{"formula": "TiAu6Sn", "sg": "C2/m", "xc": "PET-OMAD-S (machine-learned potential)", "volume [Å³/atom]": 17.5}
{"formula": "CoIrHf3Si4", "sg": "Cm", "xc": "PET-OMat-S (machine-learned potential)", "volume [Å³/atom]": 15.8}
{"formula": "BaZn2Si", "sg": "P63/mmc", "xc": "GGA-PBEsol", "volume [Å³/atom]": 22.7}
{"formula": "Ag6SeO6", "sg": "R-3", "case": "-1% isotropic strain within the (11-20) plane", "xc": "GGA-PBEsol", "volume [Å³/atom]": 13.3}
{"formula": "Ti2NbWCo4Al4", "sg": "Cm", "xc": "SevenNet-l3i5 (machine-learned potential)", "volume [Å³/atom]": 13.8}
{"formula": "InAl5As4P2", "sg": "P3m1", "case": "at 4 GPa", "xc": "HSE", "volume [Å³/atom]": 21.8}
{"formula": "CoPdAu2In", "sg": "P3m1", "case": "uniaxially strained by -2% along [0001]", "xc": "HSE", "volume [Å³/atom]": 18.4}
{"formula": "ordered Mg0.25Hg0.75Se", "sg": "R3m", "xc": "OFR2", "volume [Å³/atom]": 28.2}